With ωB97M-V/SMD//B3LYP-D4, we obtain for OH⁻-induced B–O cleavage of the anionic cluster [B(OH)F₂-OSiH₃]⁻ (a borosilicate glass model) in water (dissociative mechanism, 3 additional explicit waters, etchant concentration 1 mol/L) (remark: this method missed its lab check; continuum solvation is poor at so high a charge) a Gibbs free energy of activation ΔG‡ at 25 °C for the greatest climb from the reactants or any previously reached minimum of 92.0 kJ mol⁻¹, a log10 of the reaction rate per bond in 1/s from the Eyring equation at 25 °C with 1 M etchant of -3.3 and a dilute-limit log k at 25 °C (k = second-order Eyring rate constant per bond in M⁻¹ s⁻¹) of -3.3.

With transition-state theory on HSE06-D3(BJ)//r²SCAN+rVV10, we obtain for the reaction Ru(tmm)(CO)3 → Ru(tmm)(CO)2* + CO (Ru(tmm)(CO)3 = tricarbonyl(trimethylenemethane)ruthenium) at a full inhibitor layer of benzenethiol (bound by PhSH + NH2* → C6H5S* + NH3; 3.4 per nm²) on amorphous Si3N4 with 4.3 NH2 and 4.3 NH per nm² (1.16 nm² cell, gas at 10 Pa) (remark: not checked against measurements; a higher saddle may lie on the way; from a constrained structure, not a true saddle; its edge-sharing tetrahedra may be unusually reactive; one patch of a glass that a learned potential made; the slab has a lower form; with estimated vibrations) an Arrhenius activation energy referenced to the adsorbed state at 250 °C of 3.09 eV, a lg(k/s⁻¹) for the reaction starting from the adsorbed state, 250 °C of -16.4, a log10 of the backward rate constant (s⁻¹) at 250 °C of 11.5 and a log10 of the reaction probability at 250 °C of -30.0.